Calculated properties

tetragonal HfO₂, +1% [110] uniaxial strain / HSE06+BSE / index of refraction at 589 nm (excitons included) 2.249; vs experiment: unstrained HfO2 (phase not stated): refractive index 1.95 (infrared)
CuZn₂Mg₃ [Cmmm] / PET-OMat-S (machine-learned potential) / E_form -0.09 eV atom⁻¹